Simulation summary

We ran ωB97M-V/C-PCM//B3LYP-D4 on the Ge(OH)₃-OSiH₃ + HF + H₃O⁺ reaction (aqueous, Ge-O cleavage, SiGe oxide cluster model) (3 additional explicit water molecules, 1 M preassociated etchant, associative pathway) (remark: this method missed its lab check) and found that its Gibbs energy of activation at 25 °C taken as the largest increase from the reactants or any preceding minimum is 44.2 kJ mol⁻¹ and its per-bond log10 TST rate (rate in s⁻¹) for 1 M preassociated etchant at T = 25 °C is 5.0.
When GeCl4 adsorbed on hydroxylated monoclinic HfO2(-111), with 2.3 terminal OH and 2.3 bridging OH per nm² (coverage 0.76 per nm², intact) is calculated with HSE06-D3//r2SCAN+rVV10 (remark: not checked against measurements; at best metastable, as a reacted form is lower in r2SCAN+rVV10), the adsorption energy, defined as E(adsorbate/surface) − E(surface) − E(free adsorbate) is -1.65 eV.